Calculated properties

We ran HSE06 on r2SCAN geometries on an O atom (bonded to 1 In, 2 Ga and 1 Zn; 2.69 Å from the defect) at interstitial H (charge -1; as a hydroxyl; nearest metals Ga at 2.5 Å, Ga at 2.6 Å, Zn at 2.6 Å, In at 2.7 Å and Ga at 2.8 Å) in amorphous phase of InGaZnO4 (270 K/ps quench) (remark: such values missed their lab check; a learned potential made the glass; it may ionize in a larger cell; metals trap two of the electrons, and in HSE06 such forms are almost never as stable as charge +1; includes a lasting rearrangement of the glass) and found that its ¹⁷O QCC (C_Q) is -2.40 MHz.